Computed values

r2SCAN run on ThNF (R-3m) finished: C11 = 248 GPa, C12 = 115 GPa, C13 = 95.3 GPa, C33 = 221 GPa, C44 = 67.7 GPa, C14 = 12.3 GPa
r2SCAN+rVV10 run on C₈H₃₄Co₄N₄O₁₈P₆ (P-1) finished: calculated direct gap E_g^dir = 2.35 eV